## rhombohedral Al₂NiTe₄ (space group R3̄m)
r2SCAN+rVV10 results
shear modulus μ: 19 GPa
Young's modulus: 47 GPa

## trigonal Sc₈C₃O₆ (space group P3̄1m)
r²SCAN results
bulk elastic modulus: 140 GPa